Simulation summary

Formula, Space group, Functional, Remark, Highest-frequency Γ mode without LO–TO splitting [cm⁻¹]
CuHf4Zn, No. 123, MACE-MPA-0 (machine-learned potential), without LO-TO splitting, 153
Br3INa, No. 2, GGA-PBEsol, without LO-TO splitting, 209
Al4Ta2Zr, No. 139, GGA-PBEsol, without LO-TO splitting, 428
Pd2YZn4, No. 136, PET-OMat-S (machine-learned potential), without LO-TO splitting, 211
Cs2SiZn, No. 63, GGA-PBEsol, without LO-TO splitting, 342
ScHfSn, P4/nmm, GGA-PBEsol, without LO-TO splitting, 202
IrPtW2, No. 123, PET-OMat-S (machine-learned potential), without LO-TO splitting, 188
Rh3NiAl6, P3m1, PET-OMat-S (machine-learned potential), without LO-TO splitting, 366
Co4RuZr5, No. 123, MACE-MPA-0 (machine-learned potential), without LO-TO splitting, 211
Cu5GePd6, No. 65, PET-OMAD-S (machine-learned potential), without LO-TO splitting, 234
CuF6LiNa, No. 149, GGA-PBEsol, without LO-TO splitting, 559
Nb5Ti, No. 65, PET-MAD-S 1.6 (machine-learned potential), without LO-TO splitting, 218